According to GFN1-xTB (tight binding), GaAl2BP4 (P3m1, trigonal) has a volume per atom of 19.4 Å^3/atom.